[BLYP] ordered ZnS0.5Se0.5 (space group I-42d, #122): calculated E_g (direct) = 1.429 eV